Computed values

compound  symmetry  method  result
La2Co3As4  P-4m2  r2SCAN  PDOS(EF) of lanthanum 5d orbitals per eV per atom of La 0.37; PDOS(EF) of lanthanum 4f orbitals per eV per atom of La 0.081; PDOS(EF) of cobalt 3d orbitals per eV per atom of Co 0.60; PDOS(EF) of arsenic 4s orbitals per eV per atom of As 0.020; PDOS(EF) of arsenic 4p orbitals per eV per atom of As 0.18
Y3Ir8B6  Fmmm  r2SCAN  occupation n_4d per Y atom 2.0; centroid of the occupied Y 4d PDOS (EF = 0) -3.44 eV; occupation n_5d per Ir atom 7.8; centroid of the occupied Ir 5d PDOS (EF = 0) -4.20 eV; occupation n_2p per B atom 2.5; centroid of the occupied B 2p PDOS (EF = 0) -5.28 eV